Simulation summary

compound  system  theory  remark  top-interface CBO shift from the stoichiometric-interface value [eV]
short-circuited W(110)/Hf0.5Zr0.5O2(001)/W(110) capacitor with a polar Pca2_1 film  8 cation layers thick, ordered alloy, bcc W strained to match the film, abrupt interfaces, single domain, polarization relative to cubic fluorite, 1/2 extra H per outermost cation at the top interface, P pointing toward that interface  LDA on r2SCAN+rVV10 geometries  not checked against measurements  -0.12